Calculated properties

When an Au1 In4 Pd1(101) slab (space group P4/mmm) (14.9 Å film) is calculated with r2SCAN, the surface energy is 0.76 J/m2. When a Cu1 Ni1 Sc1(100) slab (space group Cmcm) (3.9 Å film) is calculated with LDA (remark: doubtful: it includes the strain energy of another functional's geometry), the surface energy is 2.15 J/m2. We ran r2SCAN on a Ta8 Ti1(100) slab (space group I4/mmm) (14.7 Å film) and found that its surface energy is 2.68 J/m2. When a Mo1 Pt1(101) slab (space group P4/mmm) (11.3 Å film) is calculated with LDA (remark: doubtful: it includes the strain energy of another functional's geometry), the surface energy is 2.65 J/m2. We ran r2SCAN+SOC on a Cd1 Hg2 S1 Se2(100) slab (space group Cmc21) (19.2 Å film) (remark: doubtful: it includes the strain energy of another functional's geometry) and found that its surface energy is 0.17 J/m2. When the (001) surface of Mg4In4Sn (space group I4/mmm) (6.6 Å film) is calculated with PBEsol, the surface energy is 0.67 J/m2. We ran r2SCAN on the (010) surface of BaTeI (space group Immm) (9.7 Å film) and found that its surface energy is 0.14 J/m2. When a Bi1 C2 Sn1 Y4(11-20) slab (space group P-6m2) (7.2 Å film) is calculated with MACE-MPA-0 (machine-learned potential), the surface energy is 0.92 J/m2. When an Al1 Ca1 H1 Si1(11-20) slab (space group P3m1) (8.2 Å film) is calculated with r2SCAN+rVV10, the surface energy is 1.13 J/m2. We ran HISS+SOC on a C3 Hf1 Ta1 V1(100) slab (space group I4mm) (9.4 Å film) (remark: doubtful: it includes the strain energy of another functional's geometry) and found that its surface energy is 3.28 J/m2. When an Al5 Se8(001) slab (space group F-43m) (10.4 Å film) is calculated with r2SCAN, the surface energy is 0.11 J/m2. We ran HSE06 on the (010) surface of InGa2PSb2 (space group Cm) (6.4 Å film) and found that its surface energy is 0.53 J/m2. We ran LAK on a Bi1 La1 O2 Se1(110) slab (space group P21/m) (10.3 Å film) (remark: doubtful: it includes the strain energy of another functional's geometry) and found that its surface energy is 0.59 J/m2. When the (100) surface of AgHg2AlSe4 (space group I-42m) (15.0 Å film) is calculated with PBEsol, the surface energy is 0.34 J/m2. We ran optB86b-vdW on a C1 Cr1 N1 W1(11-20) slab (space group P3m1) (7.0 Å film) (remark: doubtful: it includes the strain energy of another functional's geometry) and found that its surface energy is 3.45 J/m2. We ran r2SCAN+D3(BJ) on a F6 Rh1 Sr1(11-20) slab (space group R-3m) (10.8 Å film) and found that its surface energy is 0.25 J/m2. We ran HSE06 on the (11-20) surface of InGaNAs (space group R3m) (3.7 Å film) (remark: doubtful: it includes the strain energy of another functional's geometry) and found that its surface energy is 0.18 J/m2. When a Fe1 Ga4 Ir1 Y2(010) slab (space group Amm2) (8.4 Å film) is calculated with PBEsol (remark: not the ground state), the surface energy is 1.65 J/m2. We ran rMS-RPBEl on the (100) surface of TiB (space group Cmcm) (6.5 Å film) (remark: doubtful: it includes the strain energy of another functional's geometry) and found that its surface energy is 3.28 J/m2. When an As1 Cd1 Na1(001) slab (space group Pnma) (8.0 Å film) is calculated with LDA (remark: doubtful: it includes the strain energy of another functional's geometry), the surface energy is 0.63 J/m2. We ran HISS on a Co1 H6 La1 Sr1(110) slab (space group F-43m) (7.7 Å film) (remark: doubtful: it includes the strain energy of another functional's geometry) and found that its surface energy is 0.94 J/m2. We ran HSE03 on an Al6 Co1 Cu2 Rh1(11-20) slab (space group P3m1) (6.1 Å film) (remark: doubtful: it includes the strain energy of another functional's geometry) and found that its surface energy is 1.58 J/m2. When a Ba4 La1 O5(100) slab (space group I4) (12.8 Å film) is calculated with r2SCAN, the surface energy is 0.56 J/m2. We ran LAK on the (010) surface of SrS3 (strontium trisulfide) (space group Aea2) (16.1 Å film) (remark: doubtful: it includes the strain energy of another functional's geometry) and found that its surface energy is 0.37 J/m2. When a Fe2 Mn1(001) slab (space group Fmmm) (6.0 Å film) is calculated with WC (remark: doubtful: it includes the strain energy of another functional's geometry), the surface energy is 2.95 J/m2. When a D1a WNi4(101) slab (9.0 Å film) is calculated with r2SCAN, the surface energy is 3.12 J/m2. When an Al1 Sb2 Ti5(101) slab (space group I4/mcm) (9.2 Å film) is calculated with PET-OMAD-S (machine-learned potential), the surface energy is 1.63 J/m2. When a S2 Zr5(001) slab (space group C2/c) (15.9 Å film) is calculated with r2SCAN, the surface energy is 1.68 J/m2. We ran HSE06 on the (001) surface of BaTiO3 (barium titanium oxide) (space group C2/m) (18.1 Å film) and found that its surface energy is 0.65 J/m2. When a monoclinic sodium hexafluoroscandate(001) slab (8.1 Å film) is calculated with HSE06, the surface energy is 0.39 J/m2. When a Mo5 Pt4(110) slab (space group I4/mmm) (17.7 Å film) is calculated with LDA (remark: doubtful: it includes the strain energy of another functional's geometry), the surface energy is 2.81 J/m2. When the (100) surface of Ta2Pd (space group Fmmm) (12.7 Å film) is calculated with r2SCAN+SOC (remark: doubtful: it includes the strain energy of another functional's geometry), the surface energy is 2.72 J/m2.